First-principles data

Calculations on HfTi₂O₆ (C2) with LDA+U yield a mean atomic volume of 12 Å^3/atom. With HSE06, we obtain for RbScGeCl₆ (P312) ((101̄0) plane strained biaxially by -2.25%) a calculated Eg^dir of 4.434 eV, a strain energy of 1.550 meV/atom and a mean in-plane normal stress in the tension-positive convention of -0.353 GPa. Measurements on RhAsS (pyrite type, Pa-3) find a density of 7.22 g/cm³ (298 K, X-ray density). Calculations on RhAsS (P2₁3) with r2SCAN yield a ρ of 7.119 g/cm3, an average nearest-neighbour interatomic distance of 2.337 Å, a lattice constant a of 5.807 Å and a mean distance d_avg of the 4 nearest atoms from the S site of 2.388 Å. Calculations on RbK2NaCl4 (P2/m) with PBEsol yield an isotropic aggregate VS of 2.079 km/s and a θD from the mean sound velocity of 222.8 K.